Simulation summary

clean TiN(100) surface, (1,3-cyclohexadiene)(p-cymene)ruthenium adsorbed on a full inhibitor layer of aniline (bound by aniline → C6H6N* + ½ H2; 4.5 per nm²), less one molecule per cell,, cell footprint 1.78 nm²; transition-state theory on r²SCAN+rVV10 (remark: not checked against measurements; its electronic state is in doubt; with estimated vibrations); activation energy for molecular desorption from the Arrhenius equation at 250 °C: 0.83 eV; log10 of the prefactor of molecular desorption in s⁻¹ at 250 °C: 18.9; common logarithm of k_des in s⁻¹ for the molecularly adsorbed species leaving intact at 150 °C: 9.0; common logarithm of k_des in s⁻¹ for the molecularly adsorbed species leaving intact at 250 °C: 10.9; common logarithm of k_des in s⁻¹ for the molecularly adsorbed species leaving intact at 350 °C: 12.2
bare Ru(0001), bis(ethylcyclopentadienyl)ruthenium adsorbed on a full inhibitor layer of acetone (bound by acetone → C3H5O* + ½ H2; 4.4 per nm²), 1.57 nm² cell; transition-state theory on optB88-vdW//r²SCAN+rVV10 (remark: not checked against measurements; with estimated vibrations); activation energy for molecular desorption from the Arrhenius equation at 250 °C: 0.82 eV; common logarithm of k_des in s⁻¹ for the molecularly adsorbed species leaving intact at 150 °C: 8.4; common logarithm of k_des in s⁻¹ for the molecularly adsorbed species leaving intact at 250 °C: 10.3; common logarithm of k_des in s⁻¹ for the molecularly adsorbed species leaving intact at 350 °C: 11.6
bare W(110) surface, trimethylaluminium adsorbed on a full inhibitor layer of butanethiol (bound by BuSH → C4H9S* + ½ H2; 6.1 per nm²), less one molecule per cell,, cell footprint 1.48 nm²; transition-state theory on r²SCAN+rVV10 (remark: not checked against measurements; the reference layer relaxed to a lower form; with estimated vibrations); activation energy for molecular desorption from the Arrhenius equation at 250 °C: 0.32 eV; log10 of the prefactor of molecular desorption in s⁻¹ at 250 °C: 15.9; common logarithm of k_des in s⁻¹ for the molecularly adsorbed species leaving intact at 150 °C: 12.0; common logarithm of k_des in s⁻¹ for the molecularly adsorbed species leaving intact at 250 °C: 12.8
amorphous Al2O3 surface with an OH density of 7.2 nm⁻², bis(acetylacetonato)dioxomolybdenum adsorbed on a full inhibitor layer of acetic acid (bound by AcOH + OH* → C2H3O2* + H2O; 5.4 per nm²), less one molecule per cell,, cell footprint 1.11 nm²; transition-state theory on HSE06-D3(BJ)//r²SCAN+rVV10 (remark: not checked against measurements; one patch of a glass that a learned potential made; the reference layer relaxed to a lower form; the slab has a lower form; with estimated vibrations); activation energy for molecular desorption from the Arrhenius equation at 250 °C: 1.10 eV; common logarithm of k_des in s⁻¹ for the molecularly adsorbed species leaving intact at 150 °C: 5.5; common logarithm of k_des in s⁻¹ for the molecularly adsorbed species leaving intact at 250 °C: 8.0; common logarithm of k_des in s⁻¹ for the molecularly adsorbed species leaving intact at 350 °C: 9.7